DFT results

1. two-atom system of uncharged Ca and Ge in free space, ΔE = E_pair − ΣE_atom, lowest electronic state identified: scalar-relativistic r²SCAN (remark: not checked against measurements) interaction energy at a separation of 0.5 Å 1178.5 eV, interaction energy at a separation of 0.6 Å 638.3 eV, interaction energy at a separation of 0.7 Å 379.0 eV, interaction energy at a separation of 0.8 Å 241.6 eV, interaction energy at a separation of 0.9 Å 159.6 eV, interaction energy at a separation of 1 Å 105.2 eV
2. two-atom system of uncharged Sb and Au in free space, ΔE = E_pair − ΣE_atom, lowest electronic state identified: scalar-relativistic ωB97M-V (remark: not checked against measurements) interaction energy at a separation of 1.5 Å 36.03 eV, interaction energy at a separation of 1.6 Å 22.29 eV, interaction energy at a separation of 1.8 Å 7.459 eV, interaction energy at a separation of 2 Å 1.213 eV, interaction energy at a separation of 2.2 Å -1.254 eV, interaction energy at a separation of 2.4 Å -2.040 eV
3. two-atom system of uncharged He and Rb in free space, ΔE = E_pair − ΣE_atom, lowest electronic state identified: scalar-relativistic LDA (remark: not checked against measurements) interaction energy at a separation of 0.3 Å 655.7 eV, interaction energy at a separation of 0.35 Å 473.0 eV, interaction energy at a separation of 0.4 Å 352.0 eV, interaction energy at a separation of 0.45 Å 265.7 eV, interaction energy at a separation of 0.5 Å 202.3 eV, interaction energy at a separation of 0.6 Å 120.7 eV
4. an isolated pair of neutral F and Cd atoms, lowest electronic state found, relative to the separate atoms: scalar-relativistic PBE0 (remark: not checked against measurements) interaction energy at a separation of 0.5 Å 864.6 eV, interaction energy at a separation of 0.6 Å 479.1 eV, interaction energy at a separation of 0.7 Å 279.5 eV, interaction energy at a separation of 0.8 Å 169.7 eV, interaction energy at a separation of 0.9 Å 105.7 eV, interaction energy at a separation of 1 Å 66.67 eV
5. two-atom system of uncharged H and Zn in free space, ΔE = E_pair − ΣE_atom, lowest electronic state identified: scalar-relativistic CCSD(T) (remark: not checked against measurements) interaction energy at a separation of 1.2 Å 0.517 eV, interaction energy at a separation of 1.3 Å -0.266 eV, interaction energy at a separation of 1.4 Å -0.692 eV
6. two-atom system of uncharged Sn and Re in free space, ΔE = E_pair − ΣE_atom, lowest electronic state identified: scalar-relativistic r²SCAN (remark: not checked against measurements; lacks spin-orbit coupling, which matters here) interaction energy at a separation of 1.8 Å 7.681 eV, interaction energy at a separation of 2 Å 0.981 eV, interaction energy at a separation of 2.2 Å -1.763 eV, interaction energy at a separation of 2.4 Å -2.641 eV
7. two-atom system of uncharged Se and Re in free space, ΔE = E_pair − ΣE_atom, lowest electronic state identified: scalar-relativistic MP2 (remark: not checked against measurements) interaction energy at a separation of 0.6 Å 1574.0 eV, interaction energy at a separation of 0.7 Å 873.7 eV, interaction energy at a separation of 0.8 Å 517.5 eV, interaction energy at a separation of 0.9 Å 318.9 eV
8. two-atom system of uncharged Be and Mo in free space, ΔE = E_pair − ΣE_atom, lowest electronic state identified: scalar-relativistic LDA (remark: not checked against measurements) interaction energy at a separation of 0.35 Å 1015.9 eV, interaction energy at a separation of 0.4 Å 716.8 eV, interaction energy at a separation of 0.45 Å 517.0 eV, interaction energy at a separation of 0.5 Å 381.3 eV, interaction energy at a separation of 0.6 Å 219.8 eV, interaction energy at a separation of 0.7 Å 132.8 eV
9. two-atom system of uncharged Ge and Cs in free space, ΔE = E_pair − ΣE_atom, lowest electronic state identified: scalar-relativistic CCSD(T) (remark: not checked against measurements) interaction energy at a separation of 2.2 Å 2.142 eV, interaction energy at a separation of 2.4 Å 0.751 eV, interaction energy at a separation of 2.6 Å -0.350 eV, interaction energy at a separation of 2.8 Å -1.049 eV
10. two-atom system of uncharged N and O in free space, ΔE = E_pair − ΣE_atom, lowest electronic state identified: scalar-relativistic PBE0 (remark: not checked against measurements) interaction energy at a separation of 0.05 Å 11574.6 eV, interaction energy at a separation of 0.07 Å 7407.9 eV, interaction energy at a separation of 0.1 Å 4437.8 eV, interaction energy at a separation of 0.125 Å 3122.1 eV, interaction energy at a separation of 0.15 Å 2289.6 eV, interaction energy at a separation of 0.2 Å 1344.6 eV
11. two-atom system of uncharged Be and Na in free space, ΔE = E_pair − ΣE_atom, lowest electronic state identified: scalar-relativistic r²SCAN (remark: not checked against measurements) interaction energy at a separation of 0.25 Å 708.4 eV, interaction energy at a separation of 0.3 Å 498.1 eV, interaction energy at a separation of 0.35 Å 371.9 eV, interaction energy at a separation of 0.4 Å 280.9 eV, interaction energy at a separation of 0.45 Å 211.4 eV, interaction energy at a separation of 0.5 Å 159.2 eV
12. two-atom system of uncharged Kr and Zr in free space, ΔE = E_pair − ΣE_atom, lowest electronic state identified: scalar-relativistic ωB97M-V (remark: not checked against measurements) interaction energy at a separation of 2.2 Å 2.279 eV, interaction energy at a separation of 2.4 Å 1.077 eV, interaction energy at a separation of 2.6 Å 0.535 eV, interaction energy at a separation of 2.8 Å 0.304 eV, interaction energy at a separation of 3 Å 0.198 eV
13. isolated Se⁰–Se⁰ atom pair, ΔE = E_pair − ΣE_atom, lowest electronic state identified: scalar-relativistic ωB97M-V (remark: not checked against measurements) interaction energy at a separation of 2 Å -3.001 eV
14. two-atom system of uncharged F and K in free space, ΔE = E_pair − ΣE_atom, lowest electronic state identified: scalar-relativistic Hartree-Fock (remark: not checked against measurements) interaction energy at a separation of 0.125 Å 8782.9 eV, interaction energy at a separation of 0.15 Å 6468.9 eV, interaction energy at a separation of 0.2 Å 3797.0 eV, interaction energy at a separation of 0.25 Å 2383.5 eV, interaction energy at a separation of 0.3 Å 1585.9 eV, interaction energy at a separation of 0.35 Å 1113.3 eV
15. two-atom system of uncharged Li and Cr in free space, ΔE = E_pair − ΣE_atom, lowest electronic state identified: scalar-relativistic ωB97M-V (remark: not checked against measurements) interaction energy at a separation of 0.3 Å 700.5 eV, interaction energy at a separation of 0.35 Å 477.5 eV, interaction energy at a separation of 0.4 Å 336.9 eV, interaction energy at a separation of 0.45 Å 245.5 eV, interaction energy at a separation of 0.5 Å 184.1 eV, interaction energy at a separation of 0.6 Å 110.1 eV
16. two-atom system of uncharged Y and Tl in free space, ΔE = E_pair − ΣE_atom, lowest electronic state identified: scalar-relativistic Hartree-Fock (remark: not checked against measurements) interaction energy at a separation of 0.8 Å 720.4 eV, interaction energy at a separation of 0.9 Å 443.7 eV, interaction energy at a separation of 1 Å 281.2 eV
17. two-atom system of uncharged Sc and Lu in free space, ΔE = E_pair − ΣE_atom, lowest electronic state identified: scalar-relativistic CCSD(T) (remark: not checked against measurements) interaction energy at a separation of 0.45 Å 2680.0 eV, interaction energy at a separation of 0.5 Å 1905.5 eV, interaction energy at a separation of 0.6 Å 1036.3 eV, interaction energy at a separation of 0.7 Å 600.1 eV, interaction energy at a separation of 0.8 Å 355.1 eV, interaction energy at a separation of 0.9 Å 215.0 eV
18. two-atom system of uncharged Ne and I in free space, ΔE = E_pair − ΣE_atom, lowest electronic state identified: scalar-relativistic r²SCAN (remark: not checked against measurements) interaction energy at a separation of 0.5 Å 1030.8 eV, interaction energy at a separation of 0.6 Å 595.4 eV, interaction energy at a separation of 0.7 Å 368.9 eV, interaction energy at a separation of 0.8 Å 233.9 eV, interaction energy at a separation of 0.9 Å 146.1 eV, interaction energy at a separation of 1 Å 91.15 eV
19. two-atom system of uncharged Cs and Os in free space, ΔE = E_pair − ΣE_atom, lowest electronic state identified: scalar-relativistic r²SCAN (remark: not checked against measurements) interaction energy at a separation of 0.4 Å 8794.0 eV, interaction energy at a separation of 0.45 Å 6108.9 eV, interaction energy at a separation of 0.5 Å 4398.0 eV, interaction energy at a separation of 0.6 Å 2441.5 eV, interaction energy at a separation of 0.7 Å 1408.2 eV, interaction energy at a separation of 0.8 Å 838.8 eV
20. two-atom system of uncharged Mg and Sn in free space, ΔE = E_pair − ΣE_atom, lowest electronic state identified: scalar-relativistic ωB97M-V (remark: not checked against measurements) interaction energy at a separation of 1.1 Å 68.25 eV, interaction energy at a separation of 1.2 Å 45.62 eV, interaction energy at a separation of 1.3 Å 31.39 eV, interaction energy at a separation of 1.4 Å 21.99 eV, interaction energy at a separation of 1.5 Å 15.58 eV, interaction energy at a separation of 1.6 Å 11.05 eV
21. two-atom system of uncharged H and Nb in free space, ΔE = E_pair − ΣE_atom, lowest electronic state identified: scalar-relativistic MP2 (remark: not checked against measurements) interaction energy at a separation of 1.2 Å 1.205 eV, interaction energy at a separation of 1.3 Å -0.396 eV, interaction energy at a separation of 1.4 Å -1.416 eV
22. an isolated pair of neutral Cr atoms, lowest electronic state found, relative to the separate atoms: scalar-relativistic ωB97M-V (remark: not checked against measurements) interaction energy at a separation of 0.5 Å 1048.7 eV, interaction energy at a separation of 0.6 Å 527.0 eV, interaction energy at a separation of 0.7 Å 275.0 eV, interaction energy at a separation of 0.8 Å 150.2 eV, interaction energy at a separation of 0.9 Å 84.61 eV, interaction energy at a separation of 1 Å 47.61 eV
23. two-atom system of uncharged Ne and Cu in free space, ΔE = E_pair − ΣE_atom, lowest electronic state identified: scalar-relativistic MP2 (remark: not checked against measurements; less sure, as one determinant describes the pair poorly; far from CCSD(T), as second order isn't enough) interaction energy at a separation of 1.4 Å 7.725 eV
24. two-atom system of uncharged Tc and Sn in free space, ΔE = E_pair − ΣE_atom, lowest electronic state identified: scalar-relativistic ωB97M-V (remark: not checked against measurements) interaction energy at a separation of 2.4 Å -1.923 eV